Calculated properties

A Zr atom (in C12H34N4Zr; bonded to 4 N, and to O of the surface) of reacted Zr(NEtMe)4 (turned into C12H34N4Zr (with H2 from the slab, on O)) on amorphous SiO2 with 4.1 OH groups/nm² (surface coverage 0.69 nm⁻²) was studied in r2SCAN on r2SCAN+rVV10 geometries (remark: one small patch, and a learned potential made the glass; the surface is metastable, as it has a lower form; other products may be lower), where its Bader charge of Zr (ground state) equals 2.44 e, its Bader charge of Zr (with the core hole, counting its charge) equals 2.39 e and its adsorbate's gain of Bader electrons with the core hole (which overstates the charge transfer) equals 0.20.
Within HSE06//r2SCAN+rVV10, a rearranged form of amorphous Si3N4 with NH2 and NH, after replacing 0.9 NH2 per nm² by Cl (1.16 nm² cell) (remark: one patch of a glass that a learned potential made) is found to have a shift of the vacuum level from the unmodified surface (against the potential deep in the slab) of 0.18 eV.
Within ωB97M-V/C-PCM//B3LYP-D4, the aqueous cleavage of the Si-N bond of Si(NH2)2-NH in the ring Si(NH2)2NH(SiH2NH)2 (a cluster model of silicon nitride) by HF with H3O⁺ (3 further explicit waters, etchant at 1 mol/L, its parts already together, associative path) (remark: this method missed its lab check) is found to have a Gibbs energy of the reactant complex relative to the separated reactants (25 °C) of -32.5 kJ/mol, a Gibbs energy of the first transition state relative to the separated reactants (Si-F forms, 25 °C) of -17.3 kJ/mol, a Gibbs energy of the first intermediate relative to the separated reactants (adduct, 25 °C) of -92.1 kJ/mol, a Gibbs energy of the second transition state relative to the separated reactants (Si-O forms, 25 °C) of -77.7 kJ/mol, a Gibbs energy of the second intermediate relative to the separated reactants (adduct, 25 °C) of -94.7 kJ/mol and a Gibbs energy of the third transition state relative to the separated reactants (2 H transfers, 25 °C) of -69.0 kJ/mol.
the aqueous cleavage of the Si-O bond of Si(OH)-O at a bridgehead of the cage Si(OSiH2O)3SiH (a cluster model of SiO2) by acid hydrolysis with H3O⁺ (3 further explicit waters, etchant at 1 mol/L, associative path) was studied in ωB97M-V/SMD//B3LYP-D4 (remark: this method missed its lab check; probably too high, as the hydronium must stay beside the bond), where its Gibbs energy of the product complex relative to the separated reactants (25 °C) equals 47.8 kJ/mol.
[Ru(H2O)6]³⁺(aq) + C6H15NO3(aq) ⇌ [Ru(C6H15NO3)(H2O)3]³⁺(aq) + 3 H2O (ligand, in any protonation state: triethanolamine) was studied in r2SCAN-D4/SMD//B3LYP-D4 with 12 explicit outer waters (remark: the same calculation in ωB97M-V/SMD missed its lab check; the method's mean absolute error on like measurements is 1.9 log units), where its log10 of the binding constant at 25 °C equals 12.1.
Within r2SCAN+rVV10, F2/fluorinated m-HfO2(-111) (18.3 F nm⁻²) (coverage 0.76 per nm², reacted: split into 2 × F (on Hf), 1 F-F bond opened) (remark: not checked against measurements; the surface is metastable, as it has a lower form; other products may be lower) is found to have a reactive adsorption energy from the gas (negative if exothermic) of -3.20 eV.
Within r2SCAN+rVV10, the reaction Si-C + H2O → Si-OH + H-C of one molecule with one Si-C bond in Si32C16O48H32 supercell representing OSG (SiCOH) with one CH2 bridge per three oxygen bridges (product state for one representative 1.86 Å Si–C bond, attacked Si initially coordinated by 2 O and 2 C, leaving C by 2 H and 2 Si at 108°, 110° and 118° to that bond) (remark: the glass is a bond-switching model) is found to have a distance from the attacked Si to the leaving C of 3.63 Å, a distance from the attacked Si to the molecule's O of 1.64 Å, a distance from the molecule's O to the transferred H of 2.51 Å and a distance from the leaving C to the transferred H of 1.09 Å.
Within binary-encounter-Bethe (BEB) theory on Hartree-Fock orbitals with an ωB97M-V threshold, gaseous WCl5(SMe2) (name: pentachloro(dimethyl sulfide)tungsten) (remark: not checked against measurements; its ionization threshold is unsure; Hartree-Fock's electronic state may differ from DFT's) is found to have a peak total electron-impact ionization cross section of 27.8 Å² and an electron energy at the peak of the ionization cross section of 72 eV.
Within harmonic transition-state theory on optB88-vdW//rev-vdW-DF2, the reaction TaH3Cp2* + H* → TaH2Cp2* + H2* on Si-terminated TaSi2(10-12) (remark: the same calculation in rev-vdW-DF2 missed its lab check on barriers) is found to have a log10 of the forward rate constant in s⁻¹ (200 °C, per site at unit coverages) of 2.9, a log10 of the forward rate constant in s⁻¹ (300 °C, per site at unit coverages) of 4.7, a log10 of the forward rate constant in s⁻¹ (400 °C, per site at unit coverages) of 5.9 and a log10 of the backward rate constant in s⁻¹ (300 °C, per site at unit coverages) of -1.4.
Within DD-PBE0 on HSE06 geometries, P on N's site in wurtzite GaN (P63mc) (charge +1, spin 1/2, about C1 symmetry, nucleus: Ga with 3 N at 1.91 to 1.93 Å and 1 P at 2.25 Å, 2.25 Å from the atom with the most spin) (remark: the isotropic part lacks core polarization) is found to have an isotropic ⁶⁹Ga hyperfine coupling a of -69.3 MHz and an axial ⁶⁹Ga hyperfine coupling b (A∥ = a + 2b) of 11.5 MHz.
An In atom (bonded to 5 O at 2.06 to 2.34 Å) in amorphous InGaZnO4 generated with a cooling rate of 3 K/ps (undefected host, quenched structure no. 5) was studied in r2SCAN with semicore states (remark: such values missed their lab check, which had only other elements; a learned potential made the glass), where its quadrupole coupling C_Q of ¹¹⁵In equals 420 MHz.
A C atom (in C2H5S; bonded to 2 H, C and S) of the adsorbed product of the step OH* + EtSH → SEt* + H2O on hydroxylated wz-ZnO(0001) (5.6 μ-OH nm⁻²) (surface coverage 0.92 nm⁻²) was studied in PBEsol ΔSCF on r2SCAN+rVV10 geometries (remark: its lab check passed, but had no case like this; the slab has an unscreened polarization field; the slab's own field lowers the top's lines by roughly 0.2 eV against the substrate's; the product may have lower forms), where its core-level C 1s binding energy (from the vacuum level of the adsorbate-free surface, calibrated to one measured line) equals 288.85 eV.